With GGA-PBE, we obtain for cubic TiPbO₃ in #221 a lowest optical phonon at the zone centre (negative if imaginary) of -187.9 cm⁻¹.
With GGA-PBE, we obtain for KBiS2 in R-3m a lowest optical phonon at the zone centre (negative if imaginary) of 63.82 cm⁻¹, a mean electronic relative permittivity of 7.496 and a long-wavelength refractive index (mean over directions) of 2.738.
Calculations on zinc blende AlP (+0.8% biaxial strain parallel to (001)) with PBE+D3(BJ) yield a lowest optical phonon at the zone centre (negative if imaginary) of 441.3 cm⁻¹.
Calculations on TaN in #194 with GGA-PBE yield a lowest optical phonon at the zone centre (negative if imaginary) of 114.8 cm⁻¹.
Calculations on AlGaIn₂S₆ in #187 with PET-OMAD-S (machine-learned potential) yield a lowest optical phonon at the zone centre (negative if imaginary) of -130.7 cm⁻¹.
Calculations on SbAlPAs in Pmm2 with GGA-PBEsol yield a lowest optical phonon at the zone centre (negative if imaginary) of 85.95 cm⁻¹.
Calculations on Ca₄CSeI₂ in #12 with MACE-MPA-0 (machine-learned potential) yield a lowest optical phonon at the zone centre (negative if imaginary) of 59.15 cm⁻¹.
Calculations on Cd₄Te₃Se in #215 with r²SCAN yield a lowest optical phonon at the zone centre (negative if imaginary) of 36.16 cm⁻¹.
With MACE-MPA-0 (machine-learned potential), we obtain for PtSb2 in Pa-3 (on the lattice of AuSb2) a lowest optical phonon at the zone centre (negative if imaginary) of 62.73 cm⁻¹.
Calculations on NbRbS₃ in #38 with SevenNet-l3i5 (machine-learned potential) yield a lowest optical phonon at the zone centre (negative if imaginary) of 59.87 cm⁻¹.
With WC, we obtain for a sheet of Sn2SSe a lowest optical phonon at the zone centre (negative if imaginary) of -53.13 cm⁻¹.
With PET-OMat-S (machine-learned potential), we obtain for InGaAsSb in R3m a lowest optical phonon at the zone centre (negative if imaginary) of 40.19 cm⁻¹.
With PET-OMat-S (machine-learned potential), we obtain for Cd₄MgTe₅ in #119 a lowest optical phonon at the zone centre (negative if imaginary) of 28.67 cm⁻¹.
With LDA, we obtain for AlInPSb in #156 (at the lattice parameters of GaAlPSb) a lowest optical phonon at the zone centre (negative if imaginary) of -28.82 cm⁻¹.
Calculations on SiGe₃ in #63 with PET-OMat-S (machine-learned potential) yield a lowest optical phonon at the zone centre (negative if imaginary) of 60.13 cm⁻¹.
With PET-OMAD-S (machine-learned potential), we obtain for fluorite-type CoSi2 in Fm-3m (+1.5% biaxial strain in the (001) plane) a lowest optical phonon at the zone centre (negative if imaginary) of 306.0 cm⁻¹.